Computed values

Compound & Symmetry & Case & Functional & Magnetic moment per atom [μ_B/atom] \\
\hline
monoclinic manganese palladium antimonide MnPdSb$_4$ & P2/m, monoclinic & spins parallel & DFT (LDA) & 0.0 \\